Simulation summary

Compound & System & Functional & Remark & Result \\
\hline
noncrystalline SiO2 surface with 4.1 OH per 100 Å² & etch step (*O)2Si(OH)2 + H2O(g) → (*O)Si(OH)3 + *OH (H2O breaking the Si-O back bond, with a neighbouring group of the surface as the proton's relay; once the site has reacted with 1 H2O), at the Si atom initially coordinated to four O atoms at 1.62, 1.63, 1.63 and 1.64 Å, breaking the 1.64 Å bond, 1.45 nm² supercell & HSE06-D3(BJ)//r2SCAN+rVV10 & not checked against measurements; one patch of a glass that a learned potential made; one site of one small amorphous model; the surface is metastable, as it has a lower form & adsorption energy before reaction (negative if bound) -0.73 eV; reaction energy (from the separated reactants to the product) -0.22 eV; reaction energy (from the separated reactants to the product, at the best site found) -0.58 eV \\
H-terminated Si(001)-(2×1) & reaction GaCH3(g) + H* → GaH(CH3)* (insertion in a surface bond) at a surface Ge atom next to Si, simulation box cross-sectional area: 2.36 nm2 & rev-vdW-DF2//r2SCAN+rVV10 & not checked against measurements & adsorption energy before reaction (negative if bound) -0.60 eV; reaction energy (from the separated reactants to the product) -1.22 eV \\
mono-Cl-terminated Si(100)-(2×1) (one Cl bonded to each dimer atom) & etch step (*Si)2(*SiCl)SiCl + Cl(g) → (*Si)2SiCl2 + *SiCl• (Cl• breaking the Si-Si dimer bond), periodic surface cell, 1.18 nm² in area & r2SCAN+rVV10 & not checked against measurements; without the halogen atom's spin-orbit coupling & adsorption energy before reaction (negative if bound) -0.30 eV; reaction energy (from the separated reactants to the product) -1.60 eV \\
a-Si3N4 with 4.3 NH2/nm² and 4.3 NH/nm² & etch step (*N)SiF3 + HCl(g) → *NH + SiClF3(g) (HCl breaking the last Si-N back bond; once the site has reacted with 2 HF), at the Si atom initially coordinated to three F at 1.58, 1.58 and 1.58 Å and one N at 1.67 Å, breaking the 1.67 Å bond, 1.16 nm² supercell & r2SCAN+rVV10 & not checked against measurements; one patch of a glass that a learned potential made; one site of one small amorphous model; the surface is metastable, as it has a lower form & adsorption energy before reaction (negative if bound) -0.30 eV \\
bare Ge(111)-(2×2) surface with adatoms & reaction SiH2Cl2(g) → SiHCl2* + H* (dissociative adsorption; SiHCl2 goes to the Ge rest atom and H to the Ge adatom) at an adatom and the nearest rest atom (bare Ge and bare Ge), slab model with a 1.66 nm² lateral cell & HSE06-D3(BJ)//r2SCAN+rVV10 & not checked against measurements & adsorption energy before reaction (negative if bound) -0.56 eV; reaction energy (from the separated reactants to the product) -0.48 eV; reaction energy (from the separated reactants to the product, at the best site found) -1.12 eV \\